Computed values

With HSE06, we obtain for a (10-10) film of Sc3RhAl3Sn2 (about 12 Å thick (on the ordered crystal's own axes), with Zr for the outermost Sc) a vacuum work function of 3.79 eV.
Calculations on the (10-10) surface of Zn3CuSc3Si2 (P-62m, hexagonal) (11.1 Å thick layer) with r²SCAN+D3(BJ) yield a vacuum work function of 3.44 eV.
With HSE06, we obtain for the (110) surface of L21 GaNi2Sc (6.3 Å thick layer) a vacuum work function of 4.02 eV.
With rev-vdW-DF2, we obtain for a (010) thin film of CuAl2 (≈8-Å-thick layer, film plane {110} in the underlying cubic frame) a vacuum work function of 4.28 eV.
With PBEsol, we obtain for the (100) surface of Al8Nb3 (C2/m, monoclinic) (13.8 Å thick layer) a vacuum work function of 4.02 eV.
Calculations on the (101) surface of RhPt2Zn3 (P4/mmm) (11.4 Å film) with PBEsol yield a vacuum work function of 4.67 eV.
Calculations on the (100) surface of ZrTiSi (P4/nmm) (9.4 Å film) with r2SCAN yield a vacuum work function of 3.79 eV.
Calculations on a (001) film of Pt5Ni4 (about 8 Å thick ({210} on the underlying cubic axes)) with MVS (remark: doubtful) yield a vacuum work function of 4.78 eV.